| formula | symmetry | theory | result |
|---|---|---|---|
| KAl2O2(PO4) | C2/c | r2SCAN meta-GGA | electron mass (at 2° from c) 0.47 m_e; electron mass (along b) 0.48 m_e; electron mass (at 2° from the normal to the bc plane) 0.51 m_e |
| O4 Tm1 V1 | I4_1/a | r2SCAN meta-GGA | electron mass (in the ab plane) 2.1 m_e; electron mass (along c) 8.0 m_e |